According to DFT (PBEsol), Li on the Zn site (LiZn) in Mg3Zn2CdO6 (P31m) (on 1 of 6 sublattice sites) has a ΔE_sub of 0.9 eV.

According to PBE+D3(BJ), P on the S site (PS) (next to 3 W) in NbWS4 (P-6m2) (on 1 of 16 sublattice sites) has a ΔE_sub of 1.8 eV.

At the SevenNet-l3i5 (machine-learned potential) level, P substituting for Si in Ti2Pt2GeSi (R3m) (1 in 4) shows a ΔE_sub of 0.2 eV.

According to DFT (r2SCAN), Al on the Hg site (AlHg) (next to 4 Te) in Cd2Hg2SeTe3 (R3m) (on 1 of 8 sublattice sites) has a ΔE_sub of -0.4 eV.

At the DFT-LDA level, Se on the N site (SeN) (site 7 of 8) in GeSi5N8 (Pm) (on 1 of 16 sublattice sites) (remark: doubtful: it includes the strain energy of another functional's geometry) shows a ΔE_sub of 6.3 eV.

According to r2SCAN+D3(BJ)-ATM, Y on the Mg site (YMg) in MgZnO2 (Pmc2_1) (on 1 of 8 sublattice sites) (remark: doubtful) has a ΔE_sub of -0.3 eV.

At the PBE+D3(BJ) level, Lu on the Hf site (LuHf) (next to 6 S) in Hf2S3Se (P3m1) (on 1 of 8 sublattice sites) shows a ΔE_sub of 0.3 eV.

At the PET-OMat-S (machine-learned potential) level, Mo substituting for Hf in C15 HfZn2 (Fd-3m) (1 in 8) shows a ΔE_sub of 0.6 eV.

According to PET-OMAD-S (machine-learned potential), Na substituting for Sr in SrAg2AlSb (I4mm) (1 in 5) has a ΔE_sub of 1.8 eV.

According to DFT (PBEsol), Al substituting for Zn in CdMg2ZnO4 (Amm2) (1 in 4) has a ΔE_sub of -3.0 eV.

At the MACE-MPA-0 (machine-learned potential) level, B on the Si site (BSi) (site 3 of 4) in SnSi4C5 (P3m1) (on 1 of 12 sublattice sites) shows a ΔE_sub of 1.8 eV.

At the optB88-vdW level, Cd on the Zn site (CdZn) in Ta6NiZn (Pm-3) (on 1 of 4 sublattice sites) (remark: doubtful: it includes the strain energy of another functional's geometry) shows a ΔE_sub of 1.0 eV.

At the MACE-MPA-0 (machine-learned potential) level, Al substituting for Ga (next to 4 P) in Ga3P2As (P3m1) (1 in 12) shows a ΔE_sub of -0.4 eV.

At the DFT-LDA level, Bi on the Si site (BiSi) (site 1 of 2) in α-silicon nitride (on 1 of 12 sublattice sites) (remark: doubtful: it includes the strain energy of another functional's geometry) shows a ΔE_sub of 7.8 eV.

According to DFT (r2SCAN), P on the Ge site (PGe) in Sn2CGe (P-4m2) (on 1 of 8 sublattice sites) (remark: doubtful) has a ΔE_sub of -0.5 eV.

At the DFT (r2SCAN) level, Ga substituting for Cu in CuCo2S4 (I41/amd) (1 in 4) shows a ΔE_sub of -1.0 eV.

At the LAK level, W on the Nb site (WNb) in Cr3Si-type triniobium aluminide (on 1 of 24 sublattice sites) (remark: doubtful: it includes the strain energy of another functional's geometry) shows a ΔE_sub of 0.3 eV.

At the PET-OMat-S+D3(BJ) (machine-learned potential) level, Sb on the Ge site (SbGe) in Si3GeC4 (P-43m) (on 1 of 4 sublattice sites) shows a ΔE_sub of 2.0 eV.

At the PET-OMat-S (machine-learned potential) level, Sb substituting for Ge in zinc-blende SiGe (F-43m) (1 in 16) shows a ΔE_sub of 0.7 eV.

According to rev-vdW-DF2, Au on the Ge site (AuGe) in GST124 (R3m) (on 1 of 4 sublattice sites) has a ΔE_sub of 0.5 eV.

At the DFT (PBEsol) level, Se on the As site (SeAs) (site 3 of 3) in Al6PAs3Sb2 (P1) (on 1 of 9 sublattice sites) (remark: doubtful: it includes the strain energy of another functional's geometry) shows a ΔE_sub of 0.3 eV.

At the DFT (r2SCAN) level, F on the O site (FO) (site 1 of 5) in W3MoO12 (Amm2) (on 1 of 24 sublattice sites) (remark: doubtful: it includes the strain energy of another functional's geometry) shows a ΔE_sub of -1.1 eV.

According to DFT-LDA, Sb substituting for Zn in HgZnS2 (R3m) (1 in 7) (remark: doubtful: it includes the strain energy of another functional's geometry) has a ΔE_sub of 2.8 eV.

At the PET-OMat-S (machine-learned potential) level, Re on the Mo site (ReMo) in TaMoS4 (P-6m2) (1-in-4 doping, with -1.2% equibiaxial strain parallel to (0001)) (remark: doubtful: it includes the strain energy of another functional's geometry) shows a ΔE_sub of 1.4 eV.